Simulation summary

Compound & Space group & System & Theory & Result \\
\hline
δ-MoN & P63mc & +2% (0001) biaxial strain & PET-OMat-S (machine-learned potential) & E_strain 12.46 meV per atom; average of the two in-plane principal stresses (tension taken as positive) 9.595 GPa \\
HfZr3Se8 & P-3m1 & +0.5% (0001) biaxial strain & LDA & E_strain 0.552 meV per atom; average of the two in-plane principal stresses (tension taken as positive) 0.736 GPa \\
SrBaZr2O6 & P4/mmm & +1.5% strain along the [100] axis, no transverse cell relaxation & PET-OMAD-S+D3(BJ) (machine-learned potential) & E_strain 3.117 meV per atom; uniaxial stress (tension positive) 4.611 GPa \\
zinc-blende AlP & F-43m & +0.8% (001) biaxial strain & GFN1-xTB (tight binding) & E_strain 0.862 meV per atom; average of the two in-plane principal stresses (tension taken as positive) 0.764 GPa \\
HfZrTi2Mo2N6 & Pm & -1% biaxial strain in the (001) plane & PET-OMAD-S (machine-learned potential) & E_strain 2.363 meV per atom; average of the two in-plane principal stresses (tension taken as positive) -3.702 GPa \\
K3Na2Cl5 & Immm & +0.5% strain applied along the [010] axis & PET-MAD-S 1.6 (machine-learned potential) & E_strain 0.103 meV per atom; uniaxial stress (tension positive) 0.233 GPa \\
PbSnTe2 & Pmma & +1% biaxial (001) strain at constant perpendicular cell length & PET-OMat-S (machine-learned potential) & E_strain 1.772 meV per atom; average of the two in-plane principal stresses (tension taken as positive) 0.805 GPa \\
Ba2HfZrO6 & P4/mmm & +4.5% strain along the [100] axis, no transverse cell relaxation & PET-OMat-S (machine-learned potential) & E_strain 24.34 meV per atom; uniaxial stress (tension positive) 11.06 GPa \\